First-principles data

| crystal | symmetry | theory | remark | E<sub>mix</sub> (ref. Pd<sub>2</sub>ZnSi<sub>2</sub> and Ag<sub>2</sub>ZnSi<sub>2</sub>, both C2/m) [meV atom⁻¹] |
|---|---|---|---|---|
| monoclinic Ag<sub>3</sub>PdZn<sub>2</sub>Si<sub>4</sub> | C2 | rev-vdW-DF2 | doubtful: it includes the strain energy of another functional's geometry | -4.267 |